Computed values

Task: estimate the r2SCAN result for Ta₃MoCr₈ in P3m1.
Answer: 5d orbital population per Ta atom (occupied states) 3.9, Ta 5d-band center vs. EF (occupied states) -2.52 eV, 4d orbital population per Mo atom (occupied states) 5.2, Mo 4d-band center vs. EF (occupied states) -2.60 eV, 3d orbital population per Cr atom (occupied states) 5.2 and Cr 3d-band center vs. EF (occupied states) -2.17 eV